Simulation summary

[r2SCAN+SOC] BiRuTe (space group P21/c), holes (remark: The undoped crystal's own electrons and holes change the coefficient by 10 μV/K or more up to 10¹⁹ per cm³ at 600 K and up to 10²⁰ at 900 K, and the second set's often at heavier doping and lower temperature too. Those values, of which some even have their sign reversed, hang on the gap, and on giving electrons and holes the same relaxation time. r2SCAN usually makes a gap too narrow. HSE06 gives these bands a gap of 0.76 eV): highest power factor normalised by the relaxation time at room temperature = 9.9 ×10¹⁰ W/(m K² s), highest power factor normalised by the relaxation time at 600 K = 26 ×10¹⁰ W/(m K² s), highest power factor normalised by the relaxation time at 900 K = 35 ×10¹⁰ W/(m K² s)
[HSE06+SOC] Zn2SeS (space group P-4m2), conduction electrons: highest power factor normalised by the relaxation time at room temperature = 1.7 ×10¹⁰ W/(m K² s), highest power factor normalised by the relaxation time at 600 K = 4.6 ×10¹⁰ W/(m K² s), highest power factor normalised by the relaxation time at 900 K = 8.2 ×10¹⁰ W/(m K² s)
[r2SCAN+SOC] Ag2MgGeS4 (space group I-4), conduction electrons: highest power factor normalised by the relaxation time at room temperature = 2.1 ×10¹⁰ W/(m K² s), highest power factor normalised by the relaxation time at 600 K = 8.8 ×10¹⁰ W/(m K² s), highest power factor normalised by the relaxation time at 900 K = 18 ×10¹⁰ W/(m K² s)
[r2SCAN+SOC] SnGe4O9 (space group C2), holes: highest power factor normalised by the relaxation time at room temperature = 16 ×10¹⁰ W/(m K² s), highest power factor normalised by the relaxation time at 600 K = 22 ×10¹⁰ W/(m K² s), highest power factor normalised by the relaxation time at 900 K = 22 ×10¹⁰ W/(m K² s)
[r2SCAN+SOC] SrAu2F12 (strontium hexafluoroaurate) (space group P-4m2), holes: highest power factor normalised by the relaxation time at room temperature = 9.2 ×10¹⁰ W/(m K² s), highest power factor normalised by the relaxation time at 600 K = 14 ×10¹⁰ W/(m K² s), highest power factor normalised by the relaxation time at 900 K = 14 ×10¹⁰ W/(m K² s)
[HSE06+SOC] Mg3PN (space group P4/mbm), conduction electrons: highest power factor normalised by the relaxation time at room temperature = 6.9 ×10¹⁰ W/(m K² s), highest power factor normalised by the relaxation time at 600 K = 26 ×10¹⁰ W/(m K² s), highest power factor normalised by the relaxation time at 900 K = 54 ×10¹⁰ W/(m K² s)
[r2SCAN+SOC] NaCl-type potassium bromide, conduction electrons: highest power factor normalised by the relaxation time at room temperature = 2.6 ×10¹⁰ W/(m K² s), highest power factor normalised by the relaxation time at 600 K = 7.1 ×10¹⁰ W/(m K² s), highest power factor normalised by the relaxation time at 900 K = 13 ×10¹⁰ W/(m K² s)
[r2SCAN+SOC] MgBe2As2 (space group P-3m1), conduction electrons (remark: The undoped crystal's own electrons and holes change the coefficient by 10 μV/K or more up to 10¹⁸ per cm³ at 900 K, and the second set's often at heavier doping and lower temperature too. Those values hang on the gap, and on giving electrons and holes the same relaxation time. r2SCAN usually makes a gap too narrow. HSE06 gives these bands a gap of 0.84 eV): highest power factor normalised by the relaxation time at room temperature = 4.8 ×10¹⁰ W/(m K² s), highest power factor normalised by the relaxation time at 600 K = 14 ×10¹⁰ W/(m K² s), highest power factor normalised by the relaxation time at 900 K = 37 ×10¹⁰ W/(m K² s)
[HSE06+SOC] BaAu2SnSeS3 (space group P1), conduction electrons: peak relaxation-time-normalized power factor at room temperature with S at least 100 μV K⁻¹ in absolute value = 2.5 ×10¹⁰ W/(m K² s), peak relaxation-time-normalized power factor at 600 K with S at least 100 μV K⁻¹ in absolute value = 8.1 ×10¹⁰ W/(m K² s)
[r2SCAN+SOC] CdSnSbAs (space group Cc), conduction electrons (remark: The undoped crystal's own electrons and holes change the coefficient by 10 μV/K or more up to 10¹⁸ per cm³ at 300 K, up to 10¹⁸ at 600 K and up to 10¹⁹ at 900 K, and the second set's often at heavier doping and lower temperature too. Those values hang on the gap, and on giving electrons and holes the same relaxation time. r2SCAN usually makes a gap too narrow. HSE06 gives these bands a gap of 0.09 eV): highest power factor normalised by the relaxation time at room temperature = 0.95 ×10¹⁰ W/(m K² s), highest power factor normalised by the relaxation time at 600 K = 8.4 ×10¹⁰ W/(m K² s), highest power factor normalised by the relaxation time at 900 K = 27 ×10¹⁰ W/(m K² s)
[HSE06+SOC] C5H4Cl2Cu3N3 (space group P21/m), holes (remark: The holes are so heavy that they may hop rather than move in bands, which the calculation assumes): highest power factor normalised by the relaxation time at room temperature = 8.7 ×10¹⁰ W/(m K² s), highest power factor normalised by the relaxation time at 600 K = 6.8 ×10¹⁰ W/(m K² s), highest power factor normalised by the relaxation time at 900 K = 5.5 ×10¹⁰ W/(m K² s)
[HSE06+SOC] ZrIrBi (space group F-43m), holes: highest power factor normalised by the relaxation time at room temperature = 8.3 ×10¹⁰ W/(m K² s), highest power factor normalised by the relaxation time at 600 K = 31 ×10¹⁰ W/(m K² s), highest power factor normalised by the relaxation time at 900 K = 60 ×10¹⁰ W/(m K² s)